DFT results

low-density a-InGaZnO₄ model with ρ = 5.24 g·cm⁻³, O atom (bonded to 1 In and 2 Ga at 1.87 to 2.20 Å), sample 7, generated by quenching, no defect introduced / r2SCAN with semicore states (remark: such values missed their lab check; a learned potential made the glass) / oxygen-17 quadrupolar coupling C_Q: 3.16 MHz
In-Ga-Zn oxide (amorphous, 2:1:1 metal atomic ratio), O atom (bonded to 2 In and 1 Ga; 3.20 Å from the defect) at an O vacancy (charge +2; the missing O was bonded to 2 In and 1 Ga; nearest metals In at 2.3 Å, Ga at 2.4 Å, In at 2.4 Å, In at 2.7 Å and Ga at 3.5 Å) / r²SCAN (remark: such values missed their lab check; a learned potential made the glass; includes a lasting rearrangement of the glass) / oxygen-17 quadrupolar coupling C_Q: 6.03 MHz / electric-field-gradient (EFG) asymmetry η: 0.42
amorphous In-Ga-Zn oxide (In:Ga:Zn = 1:2:1), O atom (bonded to 2 Ga and 2 Zn; 3.11 Å from the defect) at an O vacancy (charge +2; the missing O was bonded to 3 Ga; nearest metals Ga at 2.5 Å, Ga at 2.6 Å, Ga at 2.8 Å, Zn at 3.5 Å and Ga at 3.6 Å) / HSE06 on r2SCAN geometries (remark: such values missed their lab check; a learned potential made the glass; includes a lasting rearrangement of the glass) / oxygen-17 quadrupolar coupling C_Q: 2.89 MHz
In-Ga-Zn oxide (amorphous, 1:1:2 metal atomic ratio), O atom (bonded to 4 Zn; 3.38 Å from the defect) at an O vacancy holding two H (charge +2; as one H on metal and a hydroxyl; the missing O was bonded to 2 In and 2 Zn; nearest metals Zn at 1.8 Å, In at 2.1 Å, In at 2.4 Å, Zn at 3.0 Å and Ga at 3.4 Å) / r²SCAN (remark: such values missed their lab check; a learned potential made the glass) / oxygen-17 quadrupolar coupling C_Q: 2.03 MHz / electric-field-gradient (EFG) asymmetry η: 0.44
In-Ga-Zn oxide (amorphous, 2:2:1 metal atomic ratio), O atom (bonded to 3 Ga at 1.85 to 1.99 Å) (the lower in coupling of 2 such), sample 7, generated by quenching, no defect introduced / HSE06 on r2SCAN geometries (remark: such values missed their lab check; a learned potential made the glass) / oxygen-17 quadrupolar coupling C_Q: 4.51 MHz
amorphous In-Zn-O with In:Zn = 1:5, O atom (bonded to 2 In and 2 Zn; 3.19 Å from the defect) at an O vacancy (charge 0; the missing O was bonded to 3 In and 2 Zn; nearest metals In at 1.5 Å, Zn at 2.2 Å, Zn at 2.3 Å, In at 2.6 Å and In at 2.6 Å) / HSE06 on r2SCAN geometries (remark: such values missed their lab check; a learned potential made the glass) / oxygen-17 quadrupolar coupling C_Q: -2.62 MHz
In-Ga-Zn oxide (amorphous, 3:1:1 metal atomic ratio), O atom (bonded to 3 In; 3.13 Å from the defect) at an O vacancy holding one H (charge +1; as H on metal; the missing O was bonded to 3 In and 1 Ga; nearest metals Ga at 1.7 Å, In at 2.3 Å, In at 2.6 Å, In at 2.7 Å and In at 3.3 Å) / LAK on r2SCAN geometries (remark: such values missed their lab check; a learned potential made the glass) / oxygen-17 quadrupolar coupling C_Q: 4.24 MHz
amorphous In-Ga-O with In:Ga = 1:1, O atom (bonded to 2 In and 1 Ga; to 3 In and 1 Ga without the defect; 2.06 Å from the defect) at an O vacancy (charge +2; the missing O was bonded to 1 In and 2 Ga; nearest metals In at 2.1 Å, Ga at 2.2 Å, Ga at 2.3 Å, Ga at 2.7 Å and Ga at 3.2 Å) / r²SCAN (remark: such values missed their lab check; a learned potential made the glass; includes a lasting rearrangement of the glass) / oxygen-17 quadrupolar coupling C_Q: -3.39 MHz / electric-field-gradient (EFG) asymmetry η: 0.76
In-Ga-Zn oxide (amorphous, 10:1:1 metal atomic ratio), O atom (bonded to 3 In; 2.93 Å from the defect) at an O vacancy holding one H (charge +1; as H on metal; the missing O was bonded to 3 In; nearest metals In at 1.8 Å, In at 2.2 Å, In at 2.3 Å, In at 3.2 Å and In at 3.6 Å) / r²SCAN (remark: such values missed their lab check; a learned potential made the glass) / oxygen-17 quadrupolar coupling C_Q: 5.84 MHz / electric-field-gradient (EFG) asymmetry η: 0.36
amorphous In-Zn-O with In:Zn = 1:1, O atom (bonded to 3 In and 1 Zn; 3.03 Å from the defect) at an O vacancy holding one H (charge -1; as H on metal; the missing O was bonded to 3 In and 1 Zn; nearest metals In at 1.7 Å, In at 2.3 Å, In at 2.5 Å, In at 2.5 Å and Zn at 3.5 Å) / HSE06 on r2SCAN geometries (remark: such values missed their lab check; a learned potential made the glass; it may ionize in a larger cell; metals trap two of the electrons, and in HSE06 such forms are almost never as stable as charge +1) / oxygen-17 quadrupolar coupling C_Q: 4.33 MHz
amorphous In-Ga-Zn oxide (In:Ga:Zn = 2:1:2), O atom (bonded to 1 In, 1 Ga and 3 Zn at 1.86 to 2.49 Å), defect-free, quenched sample 4 / r²SCAN (remark: such values missed their lab check; a learned potential made the glass; the sign means little, as η is near 1) / oxygen-17 quadrupolar coupling C_Q: -1.67 MHz / electric-field-gradient (EFG) asymmetry η: 0.95
amorphous In₂O₃ (a-In₂O₃), O atom (bonded to 3 In; to 4 In without the defect; 2.76 Å from the defect) at an O vacancy holding one H (charge +1; as H on metal; the missing O was bonded to 4 In; nearest metals In at 1.9 Å, In at 2.2 Å, In at 2.3 Å, In at 2.5 Å and In at 3.7 Å) / HSE06 on r2SCAN geometries (remark: such values missed their lab check; a learned potential made the glass; the sign means little, as η is near 1) / oxygen-17 quadrupolar coupling C_Q: -3.90 MHz